First-principles data

Sc5Ru4Pt in P4/mmm | r²SCAN | formation energy: -0.8 eV atom⁻¹
Ba3InS4Cl in I4/mcm, neutral O interstitial, 36-atom cell | HSE | largest atomic shift in the host crystal: 0.504 Å